[DFT (PBEsol)] Fe2CoPdNi4 in Pmmm, orthorhombic, neutral nickel vacancy (VNi) (site 1 of 3), pure-element reservoirs, 32-atom supercell: ΔEf = 1.97 eV
[AM05] Se (selenium) in P3_121, trigonal, neutral interstitial lithium (Li_i), 27-atom supercell: theoretical occupied-unoccupied gap = 0.000 eV
[DFT (LDA)] Sb4Se3Te3 in P2/m, monoclinic, isolated sheet, N = 2 layers: electron affinity (EA) = 4.79 eV
[DFT (PBEsol)] BaGeO3 in P212121: cell volume per atom = 16.7 Å³/atom